DFT results

Crystal, Symmetry, Method, Result
Cu3RhF9, Cc, r2SCAN, elastic constant (C44) 15.4 GPa; elastic constant (C55) 23.9 GPa; elastic constant (C66) 6.3 GPa; elastic constant (C15) -3.5 GPa; elastic constant (C25) -1.2 GPa; elastic constant (C35) -5.3 GPa
scheelite-type ErCrO4, -, r2SCAN+U, bulk modulus 166 GPa
SrMg9Zn3, "C2/m, #12", r2SCAN, interband ε2 (3 eV) 6.0; interband ε2 (5 eV) 1.4
C7H6Cl2O3S, P-1, r2SCAN+rVV10 shifted to the HSE06 gap, refractive index at 589 nm (at 29° from c) 1.68; refractive index at 589 nm (at 45° from b) 1.73; refractive index at 589 nm (at 46° from a) 1.78
Na3ScSb2Se6, C2/m, r2SCAN+rVV10, electron density of states mass 1.2 m_e; effective density of conduction states at 300 K 3.4e+19 per cm³; distance to the next conduction band 0.54 eV; hole mass 0.40 m_e; hole density of states mass 0.76 m_e; effective density of valence states at 300 K 1.6e+19 per cm³
half-Heusler MgCuSn, -, r2SCAN, reflectance (450 nm) 47 %; reflectance (550 nm) 21 %; reflectance (633 nm) 52 %; reflectance (650 nm) 66 %
Sr2Pd4Ge3P, P-4m2, r2SCAN, mean Bader basin volume (Sr) 18.0 Å³; mean Bader basin volume (Pd) 20.8 Å³; mean Bader basin volume (Ge) 18.8 Å³; mean Bader basin volume (P) 19.5 Å³
Cu2CdSiTe2S2, "C2, #5", r2SCAN + SOC, valence split off energy 0.20 eV; valence spin splitting 6 meV; valence spin splitting coefficient α 0.33 eV Å; conduction spin splitting 0.00 meV; conduction spin splitting coefficient α 0.17 eV Å
C7H6N4, P21/c, r2SCAN+rVV10, volume 9.6 Å³ per atom
HfRhCu2, "I4/mmm, #139", r2SCAN, interband ε2 (0.5 eV) 20; interband ε2 (0.75 eV) 7.5; interband ε2 (1 eV) 5.0; interband ε2 (1.25 eV) 6.9; interband ε2 (1.5 eV) 9.8; interband ε2 (2 eV) 20
C26H16CuN4O4, "P-1, #2", r2SCAN+rVV10, nearest neighbours (H–C) 1.08 Å; nearest neighbours (N–C) 1.16 Å; nearest neighbours (C–O) 1.24 Å; nearest neighbours (C–C) 1.38 Å; nearest neighbours (Cu–O) 1.93 Å
FeCo6, "R-3m, #166", r2SCAN, plasma frequency 7.32 eV; rms Fermi velocity 4.96 ×10⁵ m/s; resistivity times mean free path 6.18 ×10⁻¹⁶ Ω m²; lowest plasma frequency 7.05 eV; highest plasma frequency 7.45 eV; resistivity times mean free path along best axis 5.93 ×10⁻¹⁶ Ω m²
SmBS3, "Pna21, #33", r2SCAN, bulk over shear modulus 2.27; longitudinal sound speed 4.72 km/s; transverse sound speed 2.48 km/s; mean sound speed 2.78 km/s; Debye temperature 305 K; minimum lattice thermal conductivity 0.73 W/(m K)
SrSbO2Cl, "Cmcm, #63", r2SCAN, mean electron mass 0.83 electron masses
Sn4Sb2P, "R-3m, #166", r2SCAN+rVV10, interband ε2 (0.5 eV) 40; interband ε2 (0.75 eV) 41; interband ε2 (1 eV) 70; interband ε2 (1.25 eV) 104; interband ε2 (1.5 eV) 79; interband ε2 (2 eV) 37
C16H16CuO4, "P-1, #2", r2SCAN+rVV10, magnetisation 0.034 T